formula & symmetry & functional & result \\
\hline
Ag1 La1 Po1 S1 & R-3m, rhombohedral & r²SCAN shifted to the HSE06 gap + spin-orbit coupling & calculated absorption onset energy minus bandgap 0.24 eV; photon energy at which the direct absorption coefficient reaches 10 μm⁻¹ 1.98 eV; direct-transition absorption coefficient α(589 nm) 15 per μm; ideal solar cell efficiency for a 0.5 μm thick absorber with direct absorption only 25.1 % \\
Ca2 Ga1 Rh3 & R-3m, rhombohedral & r2SCAN & principal EFG component V$_{zz}$ at the Ca site -0.01 ×10²¹ V/m²; principal EFG component V$_{zz}$ at the Rh site -8.23 ×10²¹ V/m²; EFG asymmetry parameter η at the Rh site 0.31; principal EFG component V$_{zz}$ at the Ga site -8.11 ×10²¹ V/m²; EFG asymmetry parameter η at the Ga site 0.00; modulus of the gallium nuclear quadrupole coupling e²Qq/h 33.5 MHz \\